First-principles data

crystal & symmetry & theory & volume per atom [Å³ per atom] \\
\hline
tetragonal LaNb$_2$Ge$_2$ & I4/mmm, tetragonal & r2SCAN & 20.9 \\